Q: What does r²SCAN+D4 give for CuRh2O3(OH) in P21/m?
A: The net magnetic moment is 0.0 μB per atom.

Q: What does PBE0 give for CsNaLiAlO$_{3}$ in Cc?
A: The net magnetic moment is 0.0 μB per atom.

Q: What does DFT (r2SCAN) give for LiDyO$_{2}$ in P2$_{1}$/c (remark: 4f moments left out)?
A: The net magnetic moment is 0.0 μB per atom.

Task: estimate the DFT (PBEsol) result for TiNbAl in I4mm.
Answer: net magnetic moment 0.0 μB per atom

Task: estimate the r²SCAN+rVV10 result for K$_{5}$AuSe$_{2}$ in I4/mcm.
Answer: net magnetic moment 0.0 μB per atom

Q: What does DFT (r2SCAN) give for Ca$_{2}$NiTeO$_{6}$ in P2$_{1}$/c?
A: The net magnetic moment is 0.0 μB per atom.

Task: estimate the hybrid DFT (HSE06) result for CuNi$_{3}$O$_{7}$ in Cm.
Answer: net magnetic moment 0.0 μB per atom

Task: estimate the DFT (r2SCAN) result for Tm$_{3}$AlO$_{6}$ in P2$_{1}$/c (remark: 4f moments left out).
Answer: net magnetic moment 0.0 μB per atom